DFT results

a-In–Ga–Zn–O with cation ratio In:Ga:Zn = 2:3:1, O atom (bonded to 1 In, 1 Ga and 1 Zn; to 2 In, 1 Ga and 1 Zn without the defect; 3.19 Å from the defect) at an O vacancy (charge +2; the missing O was bonded to 2 In and 2 Ga; nearest metals Ga at 2.4 Å, In at 2.5 Å, Ga at 2.6 Å, In at 2.9 Å and In at 3.6 Å) by HSE06 on r2SCAN geometries (remark: such values missed their lab check; a learned potential made the glass) => quadrupole coupling C_Q of ¹⁷O 4.14 MHz
a-In–Ga–Zn–O with cation ratio In:Ga:Zn = 1:4:1, O atom (bonded to 3 Ga; 2.48 Å from the defect) at interstitial H (charge +1; as a hydroxyl; nearest metals Zn at 2.4 Å, Ga at 2.5 Å, Ga at 2.5 Å, In at 2.7 Å and In at 2.8 Å) by LAK on r2SCAN geometries (remark: such values missed their lab check; a learned potential made the glass) => quadrupole coupling C_Q of ¹⁷O 4.39 MHz